| compound | symmetry | method | average Bader volume of Y [Å^3] | average Bader volume of Ni [Å^3] | average Bader volume of Ge [Å^3] |
|---|---|---|---|---|---|
| NiY$_{3}$Ge$_{3}$ | C2/m | r²SCAN | 16.4 | 16.9 | 26.1 |